Simulation summary

Within r²SCAN, Sr₃P₁₄ (space group P2₁/c, No. 14) is found to have a calculated band-gap energy of 2.10 eV.
K₃PtH₅ (space group P4/mbm, No. 127) was studied in HSE06, where its calculated band-gap energy equals 4.16 eV.
Within HSE06, SrLaZnRuO₆ (space group Pc, No. 7) is found to have a calculated band-gap energy of 2.77 eV.
BaMg₅Hg₂ (space group Immm, No. 71) was studied in r²SCAN, where its calculated band-gap energy equals 0.00 eV.
Within HSE06, ordered MgSe₀.₅S₀.₅ (space group R3̄m, No. 166) is found to have a calculated band-gap energy of 2.91 eV.
LuAP (LuAlO₃) was studied in HSE06, where its calculated band-gap energy equals 7.74 eV.
Within r²SCAN, LaNiPt3B (space group P6/mmm) is found to have a calculated band-gap energy of 0.00 eV.
Within HSE06, KLiSe (space group P4/nmm, No. 129) is found to have a calculated band-gap energy of 3.62 eV.
Al₃AsSe₃ (space group Cm, No. 8) was studied in HSE06, where its calculated band-gap energy equals 1.98 eV.
Cu₆CrO₈ (space group Fm3̄m, No. 225) was studied in r²SCAN, where its calculated band-gap energy equals 0.17 eV.
Within r2SCAN+rVV10, ScP5 (space group P21/m) is found to have a calculated band-gap energy of 0.41 eV.
Within r²SCAN, LiZnBO₃ (space group Cc, No. 9) is found to have a calculated band-gap energy of 4.28 eV.